NiTi2O5 [Cmcm, No. 63]
functional: HSE06 hybrid DFT
formation energy per atom: -2.8 eV per atom

Ag9Cu [Pmmm, No. 47]
functional: r2SCAN+D3(BJ)-ATM
remark: doubtful: it includes the strain energy of another functional's geometry
formation energy per atom: 0.0 eV per atom